| crystal | symmetry | system | functional | vacuum work function [eV] | experimental value |
|---|---|---|---|---|---|
| WTiO4 | I-4m2 | (100) surface, 3.9 Å film | PBE | 4.1 | - |
| FePdNi | Imm2 | (010)-oriented surface, 8.8-Å-thick slab | LDA | 5.0 | - |
| hcp Sr | P63/mmc | (10-10) surface, 14.5 Å film | r2SCAN | 2.6 | Sr (fcc, Fm-3m): work function 2.74 eV (photoelectric) |
| CoSb2Te4 | R-3m | sheet, 2 layers | rev-vdW-DF2 | 4.2 | - |